DFT results

## non-polar orthorhombic (Pbcn) ZrO2 with La on 6.25% of the cation sites and Cl on 3.12% of the anion sites, stress-free, one quasi-random Zr30La2O62Cl2 cell
HSE06 on r2SCAN+rVV10 geometries results
remark: not checked against measurements
highest filled level relative to the polar Pca21 phase's (aligned at the anions): -0.09 eV
lowest empty level relative to the polar Pca21 phase's (aligned at the anions): 0.22 eV

## Ba,W co-doped antipolar orthorhombic Pbca HfO2 with 3.12% Ba and 3.12% W on the cation sites, stress-free, one quasi-random Hf30BaWO64 cell
HSE06 on r2SCAN+rVV10 geometries results
remark: not checked against measurements
highest filled level relative to the polar Pca21 phase's (aligned at the anions): 0.11 eV
lowest empty level relative to the polar Pca21 phase's (aligned at the anions): -0.02 eV

## Pbcn-phase HfO2 with Si and Sn substituting 3.12% and 3.12% of the cations, respectively, stress-free, one quasi-random Hf30SiSnO64 cell
HSE06 on r2SCAN+rVV10 geometries results
remark: not checked against measurements
highest filled level relative to the polar Pca21 phase's (aligned at the anions): -0.25 eV
lowest empty level relative to the polar Pca21 phase's (aligned at the anions): 0.19 eV

## antipolar orthorhombic (Pbca) ZrO2 with Al on 6.25% of the cation sites and compensating vacancies on 1.56% of the O sites, the dopants filling adjacent cation planes in turn normal to the polar phase's c axis, stress-free, Zr30Al2O63 cell
HSE06 on r2SCAN+rVV10 geometries results
remark: not checked against measurements
highest filled level relative to the polar Pca21 phase's (aligned at the anions): -0.06 eV
lowest empty level relative to the polar Pca21 phase's (aligned at the anions): -0.17 eV